DFT results

- Fe7PdB4 (space group Imma, #74), middle impurity pair: GGA-PBEsol D(E) averaged from about 0.4 eV below to about 0.4 eV above EF 0.764 states/eV per atom, spin polarization near EF -18.70 %, net magnetic moment of the simulation cell (spin only) 25.55 Bohr magnetons, largest atomic spin magnetic moment 2.075 Bohr magnetons, pairwise interaction energy ΔE_int (positive = repulsive) -0.213 eV
- BaSrAl4Ge4 (space group Cmmm, #65): optB88-vdW (remark: doubtful: it relaxed to a cell whose proportions differ from the given one's by over 8%) D(E) averaged from about 0.4 eV below to about 0.4 eV above EF 0.234 states/eV per atom, ΔH_mix relative to BaAl2Ge2 (I4/mmm) and SrAl2Ge2 (I4/mmm) 1.794 meV per atom
- Co12Cu3Pd (space group P-6m2, #187): r2SCAN meta-GGA D(E) averaged from about 0.4 eV below to about 0.4 eV above EF 0.782 states/eV per atom, spin polarization near EF -66.77 %, largest atomic spin magnetic moment 1.892 Bohr magnetons, ΔH_mix relative to Co3Cu (P-6m2) and Co3Pd (P-6m2) -13.52 meV per atom
- YB2C2 (space group P4/mbm, #127): r2SCAN meta-GGA D(E) averaged from about 0.4 eV below to about 0.4 eV above EF 0.167 states/eV per atom
- HfCrAl4 (space group Pmma, #51), Sc dopant on a Hf site (Sc(Hf)), 12.5% Sc doping: BLYP D(E) averaged from about 0.4 eV below to about 0.4 eV above EF 0.575 states/eV per atom, spin polarization near EF -7.92 %, net magnetic moment of the simulation cell (spin only) 8.804 Bohr magnetons, largest atomic spin magnetic moment 1.278 Bohr magnetons
- Hf2Zr2MoC5 (space group R3m, #160), neutral Mo-on-Zr antisite defect (Mo(Zr)) (site 2 of 2), calculated in a cell of 30 atoms: GGA-PBEsol D(E) averaged from about 0.4 eV below to about 0.4 eV above EF 0.291 states/eV per atom
- TiWPt2Si4 (space group P4/mmm, #123): HSE12s D(E) averaged from about 0.4 eV below to about 0.4 eV above EF 0.377 states/eV per atom
- CaSi3 (space group I4/mmm, #139), Bi dopant on a Si site (Bi(Si)) (site 2 of 2), 1 of 48 replaced: r2SCAN meta-GGA D(E) averaged from about 0.4 eV below to about 0.4 eV above EF 0.309 states/eV per atom
- Pd3Au3Ga2 (space group P-62m, #189), Ni dopant on a Pd site (Ni(Pd)), 1 of 9 replaced: HSE06 hybrid DFT D(E) averaged from about 0.4 eV below to about 0.4 eV above EF 0.325 states/eV per atom
- Pd8Zn2Se (space group P4/mmm), Br substituting for Se, 1 in 4: r2SCAN+SOC D(E) averaged from about 0.4 eV below to about 0.4 eV above EF 0.643 states/eV per atom
- cubic perovskite potassium trifluorocuprate(II): DFT-LDA D(E) averaged from about 0.4 eV below to about 0.4 eV above EF 0.322 states/eV per atom
- ScTi3 (space group P63/mmc, #194), neutral native Ti interstitial (Ti(i)), calculated in a cell of 24 atoms: HSE06 hybrid DFT D(E) averaged from about 0.4 eV below to about 0.4 eV above EF 0.750 states/eV per atom
- ScAuGa (space group P-62m, #189): OFR2 D(E) averaged from about 0.4 eV below to about 0.4 eV above EF 0.318 states/eV per atom
- Fe5Co3B4 (space group Cm, #8): HSE06 hybrid DFT D(E) averaged from about 0.4 eV below to about 0.4 eV above EF 0.283 states/eV per atom, spin polarization near EF -19.40 %, largest atomic spin magnetic moment 3.058 Bohr magnetons
- Y5Ga4 (space group C2/m, #12): optB88-vdW D(E) averaged from about 0.4 eV below to about 0.4 eV above EF 0.834 states/eV per atom
- Cu2CoTi3S8 (space group R-3m, #166), As dopant on a S site (As(S)) (next to 1 Cu and 3 Ti), 1 of 16 replaced: optPBE-vdW D(E) averaged from about 0.4 eV below to about 0.4 eV above EF 0.450 states/eV per atom, spin polarization near EF 9.73 %, net magnetic moment of the simulation cell (spin only) 0.756 Bohr magnetons, largest atomic spin magnetic moment 0.383 Bohr magnetons